First-principles data

| formula | space group | functional | energy of mixing from Ga2AsN and Al2AsN in the P-4m2 structure [meV/atom] |
|---|---|---|---|
| Al1 As1 Ga1 N1 | Pmm2 | PET-OMat-S (machine-learned potential) | -2.364 |